formula	space group	method	result
Zn(SeCN)2	P212121	DFT (r2SCAN)	optical dielectric constant 3.18; lowest Γ-point optical vibrational wavenumber 23 cm⁻¹; highest zone-centre vibrational frequency including the LO shift 2204 cm⁻¹
strontium titanium niobium oxide (Sr3TiNb2O10)	No. 63	DFT (r2SCAN)	optical dielectric constant 4.91; minimum optical vibrational frequency -91 cm⁻¹; highest zone-centre vibrational frequency including the LO shift 846 cm⁻¹
PbPt(CN)4	No. 13	DFT (r2SCAN)	optical dielectric constant 3.97
cesium strontium bromide (Cs2SrBr4)	No. 122	DFT (r2SCAN)	optical dielectric constant 2.98
NH4Na2I3	No. 44	DFT (r2SCAN)	optical dielectric constant 3.06
lithium beryllium fluoride (LiBeF3)	No. 69	DFT (r2SCAN)	optical dielectric constant 1.61
barium copper selenide (BaCu2Se2)	No. 62	DFT (r2SCAN)	optical dielectric constant 9.00; lowest Γ-point optical vibrational wavenumber 47 cm⁻¹; highest zone-centre vibrational frequency including the LO shift 196 cm⁻¹
barium copper sulfide (BaCu2S2)	No. 139	DFT (r2SCAN)	optical dielectric constant 8.46
Li2CaSiO4	No. 121	DFT (r2SCAN)	optical dielectric constant 2.90; minimum optical vibrational frequency 193 cm⁻¹; highest zone-centre vibrational frequency including the LO shift 1002 cm⁻¹; 1/ε∞ − 1/ε_0 0.236
AcBiSb2O8	No. 5	DFT (r2SCAN)	optical dielectric constant 4.38; lowest Γ-point optical vibrational wavenumber 73 cm⁻¹; highest zone-centre vibrational frequency including the LO shift 712 cm⁻¹; average frequency ω_avg of the polar lattice vibrations 150 cm⁻¹
WOBr3	No. 71	DFT (r2SCAN)	optical dielectric constant 6.46
LaTeCl	No. 129	DFT (r2SCAN)	optical dielectric constant 7.47
RbBiCl2F2	Cmcm	DFT (r2SCAN)	optical dielectric constant 3.24
NaSbO3	Pm-3m	DFT (r2SCAN)	optical dielectric constant 3.69; minimum optical vibrational frequency 96 cm⁻¹; highest zone-centre vibrational frequency including the LO shift 922 cm⁻¹; ν(Na) for oscillation in unison with its own images 133 cm⁻¹
matlockite-type BaClF	-	DFT (r2SCAN)	optical dielectric constant 2.81; lowest Γ-point optical vibrational wavenumber 82 cm⁻¹; highest zone-centre vibrational frequency including the LO shift 337 cm⁻¹; average frequency ω_avg of the polar lattice vibrations 140 cm⁻¹
stannite-type Cu2HgGeS4	-	DFT (r2SCAN)	optical dielectric constant 10.31
TaO(AsO4)	No. 14	DFT (r2SCAN)	optical dielectric constant 3.62; lowest Γ-point optical vibrational wavenumber 45 cm⁻¹; highest zone-centre vibrational frequency including the LO shift 1061 cm⁻¹; average frequency ω_avg of the polar lattice vibrations 206 cm⁻¹
sodium copper zinc telluride (NaCuZnTe2)	No. 119	DFT (r2SCAN)	optical dielectric constant 7.50
lithium strontium bromide (LiSrBr3)	No. 63	DFT (r2SCAN)	optical dielectric constant 3.32; lowest Γ-point optical vibrational wavenumber 32 cm⁻¹; highest zone-centre vibrational frequency including the LO shift 331 cm⁻¹; average frequency ω_avg of the polar lattice vibrations 35 cm⁻¹
LuGeF7	No. 4	DFT (r2SCAN)	optical dielectric constant 2.23; lowest Γ-point optical vibrational wavenumber 71 cm⁻¹; highest zone-centre vibrational frequency including the LO shift 695 cm⁻¹
cesium bismuth bromide (Cs2BiBr5)	No. 62	DFT (r2SCAN)	optical dielectric constant 3.80
potassium sodium gold telluride (KNaAu2Te2)	No. 72	DFT (r2SCAN)	optical dielectric constant 5.70; lowest Γ-point optical vibrational wavenumber 23 cm⁻¹; highest zone-centre vibrational frequency including the LO shift 207 cm⁻¹
aluminum fluoride (AlF3)	No. 214	DFT (r2SCAN)	optical dielectric constant 1.62
Ca4Bi2O	I4/mmm	DFT (r2SCAN)	optical dielectric constant 8.69; lowest Γ-point optical vibrational wavenumber 54 cm⁻¹; highest zone-centre vibrational frequency including the LO shift 364 cm⁻¹; average frequency ω_avg of the polar lattice vibrations 62 cm⁻¹
barium mercury oxide (BaHgO2)	No. 166	hybrid DFT (HSE06)	optical dielectric constant 3.20; lowest Γ-point optical vibrational wavenumber 75 cm⁻¹; highest zone-centre vibrational frequency including the LO shift 717 cm⁻¹
promethium tantalum oxide (PmTaO4)	No. 15	DFT (r2SCAN)	optical dielectric constant 4.29; lowest Γ-point optical vibrational wavenumber 105 cm⁻¹; highest zone-centre vibrational frequency including the LO shift 832 cm⁻¹; average frequency ω_avg of the polar lattice vibrations 173 cm⁻¹
Pb2CdO2I2	No. 12	DFT (r2SCAN)	optical dielectric constant 5.78
indium titanium tantalum oxide (InTiTaO6)	No. 102	DFT (r2SCAN)	optical dielectric constant 5.43; lowest Γ-point optical vibrational wavenumber -12 cm⁻¹; highest zone-centre vibrational frequency including the LO shift 836 cm⁻¹
lutetium protactinium oxide (LuPaO4)	No. 141	DFT (r2SCAN)	optical dielectric constant 5.09; lowest Γ-point optical vibrational wavenumber 111 cm⁻¹; highest zone-centre vibrational frequency including the LO shift 674 cm⁻¹
LiB13C2	Imma	DFT (r2SCAN)	optical dielectric constant 6.67; lowest Γ-point optical vibrational wavenumber 78 cm⁻¹; highest zone-centre vibrational frequency including the LO shift 1720 cm⁻¹
Rb2TiOCl4	No. 99	DFT (r2SCAN)	optical dielectric constant 2.75
WMo4As2Se8	Imm2	DFT (r2SCAN)	optical dielectric constant 12.21; minimum optical vibrational frequency 30 cm⁻¹; highest zone-centre vibrational frequency including the LO shift 347 cm⁻¹; average W BEC -2.38 e; largest principal refractive index 3.92